{"compound": "clean monoclinic WO3(001) surface after O-to-S exchange at 2.8 sites per nm²", "system": "periodic surface cell, 1.08 nm² in area", "method": "r2SCAN+rVV10", "remark": "from a provisional projection", "mean S-W ICOHP for added S bonded to 1 W [eV]": -8.48, "average covalent bond order ICOBI between S and W for newly added S bonded to 1 W": 2.00}